cassiterite (tin dioxide), Zn substituting for Sn, charge +1, spin 3/2, about Cs symmetry, nucleus: Sn with 6 O at 2.00 to 2.16 Å, 2.16 Å from the atom with the most spin, mean of 2 alike
functional: DD-PBE0 on HSE06 geometries
remark: a lower, rearranged state exists; the isotropic part lacks core polarization
isotropic ¹¹⁹Sn hyperfine coupling constant A_iso: 47.6 MHz
anisotropic ¹¹⁹Sn hyperfine coupling constant b (A∥ = a + 2b): 2.10 MHz